Computed values

Formula & Symmetry & Case & Theory & Remark & Mean H–In distance over 2 neighbors of the defect H atom in a 64-site cell with one k-point [Å] & net integrated spin magnetization [μB] \\
\hline
CuAu-I ordered InGaAs2 & P-4m2 & vacancy of As next to interstitial H, In and Ga in alternate (001) planes (the real alloy is mostly random), charge +2, C2v symmetry & r2SCAN & the structure may be metastable in r2SCAN & 2.013 & 0 \\